Simulation summary

compound	method	remark	activation energy (E_a) relative to the adsorbed reactant state [eV]
CHCHCHCHC(C)O* → CCHCHCHC(C)O* + H* on Ir(211)	rev-vdW-DF2	this method missed its lab check	0.78
TaI2* → TaI* + I* on the N-terminated ε-TaN(10-11) surface	RPBE//rev-vdW-DF2	the top lies below the separated reactants or products	-0.03